First-principles data

At the G0W0@ωB97X-D3(BJ)//ωB97X-D3(BJ) level, gaseous Ga(allyl)Me2 (name: (allyl)dimethylgallium) shows a binding energy of occupied level 1 (counted from the highest, with levels of like energy grouped) of 8.6 eV. According to G0W0@ωB97X-D3(BJ)//ωB97X-D3(BJ), gaseous SbH2(NHtBu) (name: (tert-butylamido)dihydridoantimony) has a binding energy of occupied level 1 (counted from the highest, with levels of like energy grouped) of 8.8 eV. According to G0W0@ωB97X-D3(BJ)//ωB97X-D3(BJ), gaseous WOS (name: oxosulfidotungsten) (remark: not checked against measurements; a ground state's spin is unsure; spin-contaminated) has a binding energy of occupied level 1 (counted from the highest, with levels of like energy grouped) of 8.6 eV, a binding energy of occupied level 2 (counted from the highest, with levels of like energy grouped) of 10.1 eV, a binding energy of occupied level 3 (counted from the highest, with levels of like energy grouped) of 10.9 eV, a binding energy of occupied level 4 (counted from the highest, with levels of like energy grouped) of 11.7 eV, a binding energy of occupied level 5 (counted from the highest, with levels of like energy grouped) of 13.2 eV and a binding energy of occupied level 6 (counted from the highest, with levels of like energy grouped) of 13.7 eV. At the G0W0@ωB97X-D3(BJ)//ωB97X-D3(BJ) level, gaseous Al(tBu)2 (name: bis(tert-butyl)aluminium) (remark: not checked against measurements) shows a binding energy of occupied level 1 (counted from the highest, with levels of like energy grouped) of 6.9 eV, a binding energy of occupied level 2 (counted from the highest, with levels of like energy grouped) of 8.4 eV, a binding energy of occupied level 3 (counted from the highest, with levels of like energy grouped) of 8.8 eV, a binding energy of occupied level 4 (counted from the highest, with levels of like energy grouped) of 10.5 eV, a binding energy of occupied level 5 (counted from the highest, with levels of like energy grouped) of 11.2 eV and a binding energy of occupied level 6 (counted from the highest, with levels of like energy grouped) of 11.6 eV. According to G0W0@ωB97X-D3(BJ)//ωB97X-D3(BJ), gaseous GaCl(NEt2) (name: chloro(diethylamido)gallium) (remark: not checked against measurements) has a binding energy of occupied level 1 (counted from the highest, with levels of like energy grouped) of 8.3 eV, a binding energy of occupied level 2 (counted from the highest, with levels of like energy grouped) of 8.6 eV, a binding energy of occupied level 3 (counted from the highest, with levels of like energy grouped) of 11.3 eV, a binding energy of occupied level 4 (counted from the highest, with levels of like energy grouped) of 11.5 eV, a binding energy of occupied level 5 (counted from the highest, with levels of like energy grouped) of 11.5 eV and a binding energy of occupied level 6 (counted from the highest, with levels of like energy grouped) of 11.9 eV. At the G0W0@ωB97X-D3(BJ)//ωB97X-D3(BJ) level, gaseous Ru(OAc)2 (name: bis(acetato)ruthenium) (remark: not checked against measurements) shows a binding energy of occupied level 1 (counted from the highest, with levels of like energy grouped) of 8.3 eV, a binding energy of occupied level 2 (counted from the highest, with levels of like energy grouped) of 8.6 eV, a binding energy of occupied level 3 (counted from the highest, with levels of like energy grouped) of 9.1 eV, a binding energy of occupied level 4 (counted from the highest, with levels of like energy grouped) of 9.2 eV, a binding energy of occupied level 5 (counted from the highest, with levels of like energy grouped) of 9.6 eV and a binding energy of occupied level 6 (counted from the highest, with levels of like energy grouped) of 10.9 eV. At the G0W0@ωB97X-D3(BJ)//ωB97X-D3(BJ) level, gaseous IrOCl4 (name: tetrachlorooxoiridium) (remark: not checked against measurements) shows a binding energy of occupied level 1 (counted from the highest, with levels of like energy grouped) of 10.6 eV, a binding energy of occupied level 2 (counted from the highest, with levels of like energy grouped) of 10.8 eV, a binding energy of occupied level 3 (counted from the highest, with levels of like energy grouped) of 11.2 eV, a binding energy of occupied level 4 (counted from the highest, with levels of like energy grouped) of 11.6 eV, a binding energy of occupied level 5 (counted from the highest, with levels of like energy grouped) of 11.7 eV and a binding energy of occupied level 6 (counted from the highest, with levels of like energy grouped) of 11.8 eV. At the G0W0@ωB97X-D3(BJ)//ωB97X-D3(BJ) level, gaseous Cu(allyl)2 (name: bis(allyl)copper) (remark: not checked against measurements) shows a binding energy of occupied level 1 (counted from the highest, with levels of like energy grouped) of 6.3 eV, a binding energy of occupied level 2 (counted from the highest, with levels of like energy grouped) of 7.2 eV, a binding energy of occupied level 3 (counted from the highest, with levels of like energy grouped) of 8.2 eV, a binding energy of occupied level 4 (counted from the highest, with levels of like energy grouped) of 9.7 eV, a binding energy of occupied level 5 (counted from the highest, with levels of like energy grouped) of 9.7 eV and a binding energy of occupied level 6 (counted from the highest, with levels of like energy grouped) of 10.2 eV.